{"formula": "La3Ta2N6", "sg": "I4/mmm, No. 139", "xc": "PBE", "ρ [g/cm3]": 8.50, "cohesion energy [eV per atom]": 6.91, "DOS at the Fermi level [per eV per atom]": 0.19}
{"formula": "AlTiTaO6", "sg": "P42nm, No. 102", "xc": "r2SCAN", "bulk modulus B0 [GPa]": 228}
{"formula": "calcite-type ferric borate", "case": "transition: Néel", "xc": "r2SCAN+U fit to orders, Monte Carlo", "Néel temperature from energy mapping [K]": 304, "measured": "Néel temperature = 75.9 °C, or 349 K (single crystal)"}
{"formula": "Li2MnSn3O8", "sg": "Pc", "xc": "a learned potential, on a structure that the potential relaxed and DFT didn't", "mean atomic volume of the structure optimised with a machine-learned potential and not with DFT [Å³/atom]": 12.23, "MLFF formation energy E_form of the MLFF-optimised structure without DFT re-optimisation [eV per atom]": -2.020, "MLIP energy above competing phases (MLIP-relaxed structure, no DFT relaxation) [meV per atom]": 71}
{"formula": "NaCuS", "sg": "P4/nmm, No. 129", "xc": "HSE06", "ΔHf [eV per atom]": -0.78}
{"formula": "Zr3O5Se", "sg": "Pmmn", "xc": "r2SCAN+rVV10", "mean atomic volume [Å³/atom]": 13.0}
{"formula": "LuInSe2", "sg": "R-3m, No. 166", "xc": "HSE06", "computed lowest direct bandgap [eV]": 2.05}
{"formula": "FeGa2Se4", "sg": "I-4, No. 82", "xc": "r2SCAN", "ΔHf [eV per atom]": -0.61}
{"formula": "Cs2Fe3As4", "sg": "Ibam, No. 72", "xc": "r2SCAN", "magnetic moment [μB/atom]": 0.00}
{"formula": "FePdF5", "sg": "P-1, No. 2", "case": "transition: Curie", "xc": "r2SCAN linear response, Monte Carlo", "TC (linear response) [K]": 378}
{"formula": "Os3C5O5Br7", "sg": "P1, No. 1", "xc": "r2SCAN+rVV10", "ρ [g/cm3]": 4.72, "energy relative to competing phases [meV per atom]": 8, "cohesion energy [eV per atom]": 5.07}
{"formula": "Na2ZrSe3", "sg": "C2/m", "xc": "r2SCAN+rVV10", "magnetic moment [μB/atom]": 0.00}